formula	space group	theory	m_h* (harmonic average over directions) [m_0]	optical transition energy (median) [eV]
VBi2AsO8	I-4	r²SCAN	1.148	6.508